Calculated properties

amorphous InGaZnO4 (cooled at 270 K/ps), O atom (bonded to 2 In and 1 Ga; 2.26 Å from the defect) at an O vacancy holding two H (charge +2; as one H on metal and a hydroxyl; the missing O was bonded to 1 In, 1 Ga and 2 Zn; nearest metals Ga at 1.8 Å, In at 2.1 Å, Zn at 2.4 Å, Zn at 2.5 Å and In at 3.5 Å) / LAK on r2SCAN geometries (remark: such values missed their lab check; a learned potential made the glass) / ¹⁷O QCC (C_Q) 4.22 MHz